The recoil ejection of SO2 from the surface of monolayer of MoS2, then modified (S replaced by 2 O: 2.9 per nm²) (kick along the outward normal to the group SO2 as a whole with ligands that it shared with its neighbours, which has 1 S-O and 1 O-Mo bonds to the surface and whose S lies 0.87 Å below the highest atom, 1.40 nm² cell at 0 K, one trajectory after a recoil of 2.577 eV) was studied in r²SCAN molecular dynamics (remark: may be off, as the trajectory didn't conserve energy well), where its rise of the SO2 (at 20.04 fs) equals 0.520 Å, its rise of the SO2 (at 44.04 fs) equals 1.01 Å, its rise of the SO2 (at 80.04 fs) equals 1.52 Å, its rise of the SO2 (at 266.04 fs) equals 2.01 Å, its rise of the SO2 (at 401.03 fs) equals 2.50 Å and its rise of the SO2 (at 452.03 fs) equals 3.02 Å.